Calculations on an O atom (neighbours Ga at 1.91 Å (which has 4 O), Zn at 1.93 Å (4 O), Zn at 2.01 Å (4 O), Zn at 2.11 Å (4 O)) in amorphous In-Ga-Zn oxide (In:Ga:Zn = 1:3:6) (defect-free, quenched sample 4, 1 eV broadening, energy scale calibrated to ZnO's measured peak) with LAK with a full core hole on r²SCAN geometries (remark: such values missed their lab check; a learned potential made the glass) yield an oxygen K-edge photoabsorption onset (defined by σ reaching 0.25 Mb) of 532.26 eV, a center of gravity of the O K-edge absorption from 528 to 548 eV of 538.79 eV, an O K-edge NEXAFS peak position (1st of 3) of 534.3 eV, a hν at the 2nd of 3 O K-edge absorption maxima of 538.8 eV and an O K-edge XANES peak position (peak 3 of 3) of 543.7 eV.
Calculations on an O atom (neighbours Ga at 1.85 Å (which has 4 O), Zn at 1.98 Å (4 O), Zn at 2.00 Å (4 O), Zn at 2.29 Å (4 O); 2.15 Å from the defect) at an O vacancy (charge +2; the missing O was bonded to 1 Ga and 2 Zn; nearest metals Zn at 1.9 Å, Zn at 2.0 Å, Ga at 2.2 Å, Zn at 3.3 Å and Ga at 3.5 Å) in a-InGaZnO<sub>4</sub> at a low density of 5.24 g/cm³ (broadening of 1 eV, energy axis shifted so the ZnO peak matches experiment) with r²SCAN with half a core hole (remark: such values missed their lab check; a learned potential made the glass) yield an oxygen K-edge photoabsorption onset (defined by σ reaching 0.25 Mb) of 532.41 eV, a center of gravity of the O K-edge absorption from 528 to 548 eV of 538.85 eV, an O K-edge NEXAFS peak position (1st of 4) of 534.1 eV, a hν at the 2nd of 4 O K-edge absorption maxima of 536.5 eV, an O K-edge XANES peak position (peak 3 of 4) of 542.8 eV and an O K-edge XAS peak position (4th of 4 peaks) of 547.0 eV.
With r²SCAN with half a core hole, we obtain for an O atom (neighbours Ga at 1.91 Å (which has 5 O), In at 2.09 Å (4 O), In at 2.13 Å (5 O); 3.06 Å from the defect) at an O vacancy (charge 0; the missing O was bonded to 2 In and 1 Ga; nearest metals In at 1.8 Å, In at 2.3 Å, Ga at 3.0 Å, Ga at 3.1 Å and Ga at 3.3 Å) in a-InGaO (In:Ga = 1:1) (broadening of 1 eV, energy axis shifted so the ZnO peak matches experiment) (remark: such values missed their lab check; a learned potential made the glass) an oxygen K-edge photoabsorption onset (defined by σ reaching 0.25 Mb) of 530.91 eV, a center of gravity of the O K-edge absorption from 528 to 548 eV of 538.71 eV, an O K-edge NEXAFS peak position (1st of 3) of 534.9 eV, a hν at the 2nd of 3 O K-edge absorption maxima of 537.3 eV and an O K-edge XANES peak position (peak 3 of 3) of 539.9 eV.
With r²SCAN with half a core hole, we obtain for the mean spectrum of 8 random O atoms in a-In–Ga–Zn–O with cation ratio In:Ga:Zn = 2:1:1 (quenched sample no. 3, free of defects, convolved with a 1 eV broadening function, energies calibrated on the observed peak of ZnO) (remark: such values missed their lab check; a learned potential made the glass) an oxygen K-edge photoabsorption onset (defined by σ reaching 0.25 Mb) of 531.46 eV, a center of gravity of the O K-edge absorption from 528 to 548 eV of 538.51 eV, an O K-edge NEXAFS peak position (1st of 2) of 533.4 eV and a hν at the 2nd of 2 O K-edge absorption maxima of 539.1 eV.
With r²SCAN with a full core hole, we obtain for an O atom (neighbours Ga at 1.86 Å (which has 4 O), Zn at 1.88 Å (4 O), In at 2.10 Å (5 O)) in a-In–Ga–Zn–O with cation ratio In:Ga:Zn = 2:1:2 (quenched sample no. 2, free of defects, convolved with a 1 eV broadening function, energies calibrated on the observed peak of ZnO) (remark: such values missed their lab check; a learned potential made the glass) an oxygen K-edge photoabsorption onset (defined by σ reaching 0.25 Mb) of 532.41 eV, a center of gravity of the O K-edge absorption from 528 to 548 eV of 538.60 eV, an O K-edge NEXAFS peak position (1st of 3) of 535.2 eV, a hν at the 2nd of 3 O K-edge absorption maxima of 537.1 eV and an O K-edge XANES peak position (peak 3 of 3) of 547.4 eV.
With r²SCAN with a full core hole, we obtain for an O atom (neighbours In at 1.97 Å (which has 5 O), In at 2.08 Å (6 O), In at 2.12 Å (6 O); 3.8 Å from the defect) at an O vacancy (charge +2; the missing O was bonded to 3 In and 1 Zn; nearest metals In at 2.1 Å, Zn at 2.5 Å, In at 2.6 Å, In at 2.6 Å and In at 3.5 Å) in a-InZnO (In:Zn = 1:1) (broadening of 1 eV, energy axis shifted so the ZnO peak matches experiment) (remark: such values missed their lab check; a learned potential made the glass; includes a lasting rearrangement of the glass) an oxygen K-edge photoabsorption onset (defined by σ reaching 0.25 Mb) of 531.10 eV, a center of gravity of the O K-edge absorption from 528 to 548 eV of 538.55 eV, an O K-edge NEXAFS peak position (1st of 3) of 533.3 eV, a hν at the 2nd of 3 O K-edge absorption maxima of 538.3 eV and an O K-edge XANES peak position (peak 3 of 3) of 544.2 eV.
Calculations on an O atom (neighbours Zn at 1.93 Å (which has 4 O), Zn at 1.98 Å (4 O), Zn at 2.00 Å (5 O), Zn at 2.18 Å (5 O)) in a-InZnO (In:Zn = 1:3) (quenched sample no. 2, free of defects, convolved with a 1 eV broadening function, energies calibrated on the observed peak of ZnO) with r²SCAN with a full core hole (remark: such values missed their lab check; a learned potential made the glass) yield an oxygen K-edge photoabsorption onset (defined by σ reaching 0.25 Mb) of 531.86 eV, a center of gravity of the O K-edge absorption from 528 to 548 eV of 538.39 eV, an O K-edge NEXAFS peak position (1st of 2) of 535.1 eV and a hν at the 2nd of 2 O K-edge absorption maxima of 536.8 eV.
Calculations on an O atom (neighbours Ga at 1.79 Å (which has 4 O), In at 2.09 Å (5 O), In at 2.10 Å (6 O)) in a-In–Ga–Zn–O with cation ratio In:Ga:Zn = 4:1:1 (quenched sample no. 2, free of defects, convolved with a 1 eV broadening function, energies calibrated on the observed peak of ZnO) with r²SCAN with half a core hole (remark: such values missed their lab check; a learned potential made the glass) yield an oxygen K-edge photoabsorption onset (defined by σ reaching 0.25 Mb) of 532.18 eV, a center of gravity of the O K-edge absorption from 528 to 548 eV of 539.13 eV, an O K-edge NEXAFS peak position (1st of 3) of 535.0 eV, a hν at the 2nd of 3 O K-edge absorption maxima of 538.8 eV and an O K-edge XANES peak position (peak 3 of 3) of 544.3 eV.